Computed values

We ran r2SCAN+rVV10 shifted to the HSE06 gap on KNaAuSb (Amm2, orthorhombic) and found that its n∞ is 3.13, its high-frequency relative permittivity is 9.77, its RI at 589 nm is 3.71, its zero-frequency electronic birefringence Δn(0) is 0.863, its birefringence at a wavelength of 589 nm is 1.588 and its direct absorption edge (α = 1 μm⁻¹) is 1.39 eV. We ran r2SCAN shifted to the HSE06 gap on Tl2PbCr2O8 (R-3m) and found that its n∞ is 2.32, its high-frequency relative permittivity is 5.36, its RI at 589 nm is 2.46, its zero-frequency electronic birefringence Δn(0) is 0.048, its birefringence at a wavelength of 589 nm is 0.101 and its Abbe number is 11. When TlIn2AcBr6 (R3, rhombohedral) is calculated with r2SCAN+rVV10 shifted to the HSE06 gap, the n∞ is 2.12, the high-frequency relative permittivity is 4.48, the RI at 589 nm is 2.23, the zero-frequency electronic birefringence Δn(0) is 0.019, the birefringence at a wavelength of 589 nm is 0.048 and the Abbe number is 13. When ZnBeO2 (I-42d, tetragonal) is calculated with r2SCAN shifted to the HSE06 gap, the n∞ is 1.82, the high-frequency relative permittivity is 3.31, the RI at 589 nm is 1.84, the zero-frequency electronic birefringence Δn(0) is 0.020, the birefringence at a wavelength of 589 nm is 0.022 and the Abbe number is 47. When CsMnInCl4 (P21/m, monoclinic) is calculated with r2SCAN+U+rVV10 shifted to the HSE06 gap, the n∞ is 1.86, the high-frequency relative permittivity is 3.47, the RI at 589 nm is 1.93, the zero-frequency electronic birefringence Δn(0) is 0.047, the birefringence at a wavelength of 589 nm is 0.069 and the Abbe number is 17. We ran r2SCAN+U+rVV10 shifted to the HSE06 gap on RbMnFeCl5 (C2/c) and found that its n∞ is 1.73, its high-frequency relative permittivity is 2.98, its RI at 589 nm is 1.76, its zero-frequency electronic birefringence Δn(0) is 0.026, its birefringence at a wavelength of 589 nm is 0.028 and its Abbe number is 34. We ran r2SCAN+rVV10 shifted to the HSE06 gap on BaCuPS4 (I-4, tetragonal) and found that its n∞ is 2.28, its high-frequency relative permittivity is 5.18, its RI at 589 nm is 2.40, its zero-frequency electronic birefringence Δn(0) is 0.204, its birefringence at a wavelength of 589 nm is 0.231 and its Abbe number is 13. When ZnMnIn2F6 (Fm-3m) is calculated with r2SCAN+U shifted to the HSE06 gap, the n∞ is 1.91, the high-frequency relative permittivity is 3.63, the RI at 589 nm is 1.98, the Abbe number is 17, the direct absorption edge (α = 1 μm⁻¹) is 3.98 eV and the theoretical absorption onset relative to the band gap is 0.27 eV.